La$_8$Pb$_5$Sb (space group I$\bar{4}$, No. 82) by r²SCAN+rVV10 -> calculated energy band gap 0.00 eV
Gd2IrO6 (space group P212121) by HSE06 -> calculated energy band gap 2.22 eV